Calculated properties

[r2SCAN+rVV10//rev-vdW-DF2] surface reaction CHNC(CH3)NCH_ads → CHNC(CH3)NC_ads + H_ads on RuAl(110), Al/Ru termination (remark: the same calculation in rev-vdW-DF2 missed its lab check; the slab's lower magnetic state isn't used): activation barrier relative to the adsorbed reactant = 0.34 eV